With PBEsol, we obtain for an isolated Ta adatom on Rh(111) a minimum adatom–Rh distance in the ground-state adsorption geometry of 2.32 angstrom, an elevation above the unadsorbed surface's outermost atom at the energetically lowest site of 1.73 angstrom, a q_Bader at the most stable adsorption site of 1.04 e, an absolute value of the Hirshfeld-projected spin moment on the adatom, most stable site of 0.00 μ_B and an E(hcp) − E(fcc) of -0.231 eV.